Computed values

| formula | space group | functional | heat of formation [eV per atom] | experiment |
|---|---|---|---|---|
| Mo$_{3}$CH$_{2}$ | Immm | r2SCAN meta-GGA | -0.08 | - |
| TiZnO$_{3}$ | R$\bar{3}$c | r2SCAN+rVV10 | -2.65 | TiZnO3 (R-3): formation enthalpy = -309.1 kcal/mol (298 K) |
| ScC | P$\bar{6}$m2 | DFT (PBEsol) | -0.48 | - |
| In$_{2}$BiS$_{4}$ | P4/nnc | r2SCAN+rVV10 | -0.62 | - |
| zinc-blende GeSi | F-43m | r2SCAN+rVV10 | 0.01 | - |
| Nb$_{2}$Ti$_{2}$C$_{3}$Br$_{2}$ | P$\bar{3}$m1 | vdW-DF3-opt2 | -0.92 | - |
| Mn6TeO12 | R-3 | HSE06 hybrid DFT | -1.67 | - |
| Co2NbSn | Fm-3m | r2SCAN meta-GGA | -0.13 | - |